Calculated properties

Q: What does r²SCAN give for interstitial P in W in Pm-3n (most stable site, P next to 5 W)?
A: The nearest P–W separation is 2.23 Å and the distance between the P atom and the closest W site of the perfect lattice is 1.79 Å.